First-principles data

r2SCAN gives HfAgSi₂O₇ (space group C2) a crystallographic density Dx of 5.61 g cm⁻³.

r2SCAN predicts that In₆Ni₄Ba (space group I-42m) has a plasma energy of 1.34 eV, a root-mean-square Fermi velocity of 1.79 ×10⁵ m/s, a ρ0λ product of 55.4 ×10⁻¹⁶ Ω m², a min. plasma freq. of 1.19 eV, a maximum plasma frequency of 1.40 eV and a best-axis ρλ of 51.5 ×10⁻¹⁶ Ω m².

r2SCAN+rVV10 gives Bi₃Yb₄ (space group I-43d) a magnetization of 0.048 T and a spin polarisation at the Fermi level of -94 %.

r2SCAN predicts that pyrargyrite (Ag₃SbS₃) (space group R3c) has a CBM effective mass of 0.45 m₀.

r2SCAN+rVV10 gives Cs2Y2PaS6 (space group C2/m) a CBM effective mass of 1.20 m₀.

r2SCAN gives Nb₃MnS₆ (space group P6₃22) a rigidity modulus of 51.9 GPa, an elastic modulus (E) of 127 GPa, a Poisson's ratio (μ) of 0.22, a crystallographic density Dx of 4.73 g cm⁻³, a bulk modulus −V(∂P/∂V) of 70.0 GPa and a universal anisotropy index A^U of 0.74. Experimentally, Nb3MnS6 (P6322) has a density of 4.78 g/cm³ (X-ray).

r2SCAN+rVV10 predicts that BaBSe₃ (space group C2/m) has a plasma energy of 3.53 eV, a root-mean-square Fermi velocity of 11.8 ×10⁵ m/s, a ρ0λ product of 46.4 ×10⁻¹⁶ Ω m², a min. plasma freq. of 0.09 eV, a maximum plasma frequency of 6.10 eV and a best-axis ρλ of 15.5 ×10⁻¹⁶ Ω m².

r2SCAN predicts that K2CaThO4 (space group P2/m) has a ΔHf of -2.89 eV/atom.

r2SCAN gives ZnRu₂Sc₃ (space group P4/mmm) an elastic stiffness C11 of 211 GPa, an elastic stiffness C12 of 79.2 GPa, an elastic stiffness C13 of 79.5 GPa, an elastic stiffness C33 of 156 GPa, an elastic stiffness C44 of 49.5 GPa and an elastic stiffness C66 of 50.9 GPa.

r2SCAN+U shifted to the HSE06 gap predicts that MnMgGe₂O₆ (space group P2₁/c) has a refractive index at 589 nm at 27° to the c axis of 1.81, a refractive index for 589 nm light polarised parallel to the b-axis of 1.83 and a refractive index for 589 nm light polarised at an angle of 12° to the a-axis of 1.83.

r2SCAN+rVV10 gives Sn₈Sb₄Te₃ (space group C2/m) a ΔHf of -0.03 eV/atom.

r2SCAN predicts that Mg2AgZn3 (space group Fmmm) has a Re(ε) at 633 nm of -13 and an imaginary dielectric function ε2(633 nm) of 29.